crystal  system  theory  remark  result
solution-phase reaction HF + SiCl(OH)2(NHSiH3) → SiH3(NH2) + SiFCl(OH)2 (solvent: water)  undissociated solutes at 1 mol L⁻¹ in pure water, no explicit solvent molecules  ωB97M-V/C-PCM//B3LYP-D4  checked against only a few measurements  ΔG at 25 °C -62.5 kJ mol⁻¹
dried amorphous SiO2 substrate with exposed, strained silicon sites and 1.4 × 10¹⁴ free OH groups per cm²  C atom (in CH3O3S; bonded to 3 H and S) of reacted MeSO3H (split into CH3O3S (on Si) and H (on O)), adsorption density 0.69 nm⁻²  PBEsol ΔSCF on r²SCAN+rVV10 geometries  its lab check passed, but had no case like this; one small patch, and a learned potential made the glass; the surface is metastable, as it has a lower form; other products may be lower  C 1s core ionization energy (relative to the vacuum level of the surface with no adsorbate, calibrated using one experimental peak) 292.14 eV
TiN(100) (clean surface)  reaction WCl5 → WCl4* + Cl* at a full inhibitor layer of bis(dimethylamino)dimethylsilane (bound by SiMe2(NMe2)2 → SiC4H12N* + C2H6N*; 1.1 per nm²), less one molecule per cell,, at a gas pressure of 10 Pa, in a 1.78 nm² simulation cell  transition-state theory on rev-vdW-DF2//r²SCAN+rVV10  not checked against measurements; its electronic state is in doubt; the product can fall back, so it assumes a further step that takes 1 s; with estimated vibrations  log₁₀ of the net reaction rate per surface site (s⁻¹) at 250 °C, side reactions ignored 0.6; log₁₀ of the net reaction rate per surface site (s⁻¹) at 400 °C, side reactions ignored 0.6; log₁₀ of the net reaction rate per surface site (s⁻¹) at 550 °C, side reactions ignored 0.7
second intermediate in the aqueous cleavage of the Zr-O bond of Zr(OH)2F-OZr(OH)3 (a cluster model of ZrO2) by HF with H3O⁺  3 further explicit waters, etchant at 1 mol/L, its parts already together, a path on which the metal first binds the new group; at this point: with the bond whole and a new group other than water on the metal  ωB97M-V/SMD//B3LYP-D4  -  bond order (Wiberg) of the Zr–O linkage to the departing fragment 0.51; charge of the central Zr in Knizia's intrinsic atomic orbital scheme 1.87 e; q_IAO(leaving O) -0.81 e